Computed values

formula & case & method & remark & result \\
\hline
amorphous WO3 with 4.1 OH per nm² (a model of tungsten's native oxide) & reaction C4H10O3P* + H2O → BuPO3H2 + OH* at a full inhibitor layer of butylphosphonic acid (bound by BuPO3H2 + OH* → PC4H10O3* + H2O; 1.4 per nm²), 1.46 nm² cell, gas at 10 Pa & transition-state theory on r2SCAN+rVV10 & this method missed its lab check on layers' densities and losses; one patch of a glass that a learned potential made; with estimated vibrations & Arrhenius activation energy for product desorption into the gas phase at 250 °C 1.24 eV; log10 of the attempt frequency for desorption of the volatile product in s⁻¹ at 250 °C 19.4; log10[k$_{des}$(product) (s⁻¹)] at 250 °C 7.4 \\
clean (110) facet of W & reaction [C4H9S]* + SiH(NMe2)3 → NMe2* + [C4H9S]SiH(NMe2)2 (SiH(NMe2)3 = tris(dimethylamino)silane) at a full inhibitor layer of butanethiol (bound by BuSH → C4H9S* + ½ H2; 6.1 per nm²), less one molecule per cell,, 1.48 nm² surface unit cell, gas-phase pressure of 10 Pa & transition-state theory on r2SCAN+rVV10 & not checked against measurements; from a constrained structure, not a true saddle; the final products' energy is unknown; the reference layer relaxed to a lower form; with estimated vibrations & log10(r$_{net}$ / s⁻¹) per site at 150 °C, competing reactions neglected -51.0; log10(r$_{net}$ / s⁻¹) per site at 250 °C, competing reactions neglected -42.1; log10(r$_{net}$ / s⁻¹) per site at 350 °C, competing reactions neglected -35.9 \\
non-crystalline HfO$_2$ with 6.7 OH groups per square nanometre and Mo(NMe2)3 grafted onto O by amine elimination between Mo(NMe2)4 and a surface O-H group & H2 adsorbed, supercell area of 1.19 nm² & r2SCAN+rVV10 & not checked against measurements; one patch of a glass that a learned potential made; the precursor's own reaction is doubtful & adsorption energy of the intact molecule, negative when bound -0.12 eV \\
clean (0001) facet of Ru & Si(NCO)4 adsorbed on a full inhibitor layer of (dimethylamino)trimethylsilane (bound by SiMe3(NMe2) → SiC5H14N* + ½ H2; 1.9 per nm²), less one molecule per cell,, supercell area of 1.57 nm² & r2SCAN+rVV10 & - & d$_{min}$(N_molecule–Ru_surface) 2.13 Å; d$_{min}$(C_molecule–Ru_surface) 2.05 Å; height of the precursor Si atom above the topmost heavy atom of the undisturbed layer -1.8 Å; Bader charge of the adsorbate -1.67 e \\
bare (100) face of TiN & reaction MoO2Cl2 → MoO2Cl2* (between the inhibitors) at a full inhibitor layer of butylsilane (bound by SiH3(nBu) → SiC4H11* + ½ H2; 5.6 per nm²), less one molecule per cell,, 1.78 nm² surface unit cell, gas-phase pressure of 10 Pa & transition-state theory on r2SCAN+rVV10 & not checked against measurements; from a constrained structure, not a true saddle; may include the layer's own decomposition; the reference layer relaxed to a lower form; the top may be a constrained point on the way into the layer; with estimated vibrations & log10 of the forward prefactor in s⁻¹ at 400 °C, with the adsorbed state as the initial state 12.2 \\
clean (111) facet of Pt & tris(acetylacetonato)ruthenium adsorbed, supercell area of 1.67 nm² & optB88-vdW//r2SCAN+rVV10 & not checked against measurements; its electronic state is in doubt; the adsorbed molecule has a nearly broken bond & adsorption energy of the intact molecule, negative when bound -2.41 eV \\
clean (0001) facet of Co & reaction CoCp2 → Co(C5H5)* + C5H5* (CoCp2 = bis(cyclopentadienyl)cobalt) at a full inhibitor layer of acetic acid (bound by AcOH → C2H3O2* + ½ H2; 6.8 per nm²), less one molecule per cell,, supercell area of 1.47 nm² & rev-vdW-DF2//r2SCAN+rVV10 & not checked against measurements; a structure isn't fully relaxed; from a constrained structure, not a true saddle; its electronic state is in doubt; the inhibitors move aside, over an unknown barrier & activation barrier from the adsorbed state 4.47 eV \\
amorphous SiO$_2$ film surface with an areal OH density of 4.1/nm² & reaction CCTBA → Co2(CO)5(C6H10)* + CO (CCTBA = dicobalt hexacarbonyl tert-butylacetylene) at a full inhibitor layer of (dimethylamino)trimethylsilane (bound by SiMe3(NMe2) + H* → SiC3H9* + C2H7N; 2.8 per nm²), less one molecule per cell,, supercell area of 1.45 nm² & optB88-vdW//r2SCAN+rVV10 & not checked against measurements; one patch of a glass that a learned potential made; the slab has a lower form & reaction energy from the separated reactants to the adsorbed products 0.26 eV; overall energy change of reaction from isolated reactants to isolated products 0.45 eV \\
hydroxylated rutile SnO$_2$ (110) slab with 4.7 terminal OH/nm² and 4.7 bridging OH/nm² & MoO2Cl2 adsorbed, 1.29 nm² surface unit cell, gas-phase pressure of 10 Pa & transition-state theory on ωB97M-V//r2SCAN+rVV10 & not checked against measurements; sensitive to the slab's thickness & log10 θ$_{mol}$,eq (fractional, non-reactive) at 250 °C -3.9 \\
distorted bare cubic TaN(100) surface & reaction Hf(NO3)4 → HfN4O12* (with its ring open), supercell area of 1.54 nm² & r2SCAN+rVV10 & not checked against measurements; a structure isn't fully relaxed; the ideal slab's distortion is peculiar to this cell & reaction energy from the separated reactants to the adsorbed products, with the surface annealed -9.37 eV \\
β-Si3N4(0001) with 6.0 OH and 6.0 NH per nm², carrying the product of O-H* + RuCpEt(CO)2 → O-Ru(C5H5)(CO)2* + C2H6 & reaction Ru(C5H5)(CO)2* + H2 → RuH(CO)2* + CpH, 1.50 nm² surface unit cell, gas-phase pressure of 10 Pa & transition-state theory on rev-vdW-DF2//r2SCAN+rVV10 & not checked against measurements; a lower path may exist; the slab has a lower form; with estimated vibrations & log10 of the surface reaction rate constant relative to the adsorbed state, k in s⁻¹, T = 250 °C -6.8 \\
clean (111) facet of Cu & reaction HfCl4 → HfCl3* + Cl* at a full inhibitor layer of butyltrihydroxysilane (bound by Si(nBu)(OH)3 → SiC4H11O3* + ½ H2; 5.4 per nm²), 1.48 nm² surface unit cell, gas-phase pressure of 10 Pa & transition-state theory on r2SCAN+rVV10 & not checked against measurements; from a constrained structure, not a true saddle; includes a rearrangement of the surface; other bonds change too; the product can fall back, so it assumes a further step that takes 1 s; the reference layer relaxed to a lower form; the top may be a constrained point on the way into the layer; with estimated vibrations & log10(r$_{net}$ / s⁻¹) per site at 150 °C, competing reactions neglected -15.4; log10(r$_{net}$ / s⁻¹) per site at 250 °C, competing reactions neglected -14.8; log10(r$_{net}$ / s⁻¹) per site at 350 °C, competing reactions neglected -14.4 \\
native cobalt oxide, modelled as wurtzite CoO(0001) with 5.7 bridging OH/nm² & tricarbonyl(trimethylenemethane)ruthenium adsorbed on a full inhibitor layer of butylphosphonic acid (bound by BuPO3H2 → PC4H10O3* + H*; 2.8 per nm²), less one molecule per cell,, 1.40 nm² surface unit cell, gas-phase pressure of 10 Pa & transition-state theory on HSE06-D3(BJ)//r2SCAN+rVV10 & not checked against measurements; with estimated vibrations & log10 θ$_{mol}$,eq (fractional, non-reactive) at 250 °C -5.0 \\
hydroxylated monoclinic ZrO2(-111), with 4.5 bridging OH per nm², carrying the product of O-H* + Ru(PhEt)(Et-chd) → O-Ru(PhEt)(Et-chd·H)* & reaction Ru(PhEt)(Et-chd·H)* + H2 → RuH(PhEt)* + Et-chd·H2, 1.33 nm² cell, gas at 10 Pa & transition-state theory on HSE06-D3(BJ)//r2SCAN+rVV10 & not checked against measurements; a lower path may exist; its electronic state is in doubt; the saddle may be that of another motion; with estimated vibrations & Arrhenius activation energy for reaction from the adsorbed state (250 °C) 1.42 eV; log10 of the surface reaction rate constant relative to the adsorbed state, k in s⁻¹, T = 250 °C 0.3; lg(k$_{rev}$/s⁻¹), T = 250 °C -3.2; log10 of the reactive sticking coefficient at 250 °C -12.3 \\
amorphous MoO$_3$ with 4.1 OH/nm² (model of the native oxide on Mo) & reaction O-H* + MoO2Cl2 → O-MoO2Cl* + HCl at a full inhibitor layer of acetic acid (bound by AcOH + OH* → C2H3O2* + H2O; 4.1 per nm²), less one molecule per cell,, supercell area of 1.46 nm² & r2SCAN+rVV10 & not checked against measurements; a structure isn't fully relaxed; one patch of a glass that a learned potential made; the reference layer relaxed to a lower form & overall energy change of reaction from isolated reactants to isolated products -0.11 eV \\
bare W-terminated (0001) surface of WC & reaction [C4H12NSi]* + Hf(NMe2)4 → NMe2* + [C4H12NSi]Hf(NMe2)3* (Hf(NMe2)4 = tetrakis(dimethylamido)hafnium) at a full inhibitor layer of (dimethylamino)trimethylsilane (bound by SiMe3(NMe2) → SiC4H12N* + CH3*; 1.1 per nm²), 0.88 nm² surface unit cell, gas-phase pressure of 10 Pa & transition-state theory on r2SCAN+rVV10 & not checked against measurements; from a constrained structure, not a true saddle; the final products' energy is unknown; with estimated vibrations & log10(r$_{net}$ / s⁻¹) per site at 150 °C, competing reactions neglected -34.4; log10(r$_{net}$ / s⁻¹) per site at 250 °C, competing reactions neglected -29.2; log10(r$_{net}$ / s⁻¹) per site at 350 °C, competing reactions neglected -25.6 \\
amorphous Al2O3 with 7.2 OH per nm² & reaction [C6H5N]H* + MoO2(acac)2 → [C6H5N]MoO2(acac)* + Hacac (MoO2(acac)2 = bis(acetylacetonato)dioxomolybdenum) at a full inhibitor layer of aniline (bound by aniline + OH* → C6H6N* + H2O; 4.5 per nm²), less one molecule per cell,, 1.11 nm² cell, gas at 10 Pa & transition-state theory on r2SCAN+rVV10 & not checked against measurements; crowded by its periodic images; one patch of a glass that a learned potential made; the slab has a lower form; with estimated vibrations & Arrhenius activation energy for reaction from the adsorbed state (250 °C) 1.47 eV; log10 of the forward prefactor in s⁻¹ at 250 °C, with the adsorbed state as the initial state 10.3; log10 of the surface reaction rate constant relative to the adsorbed state, k in s⁻¹, T = 250 °C -3.8 \\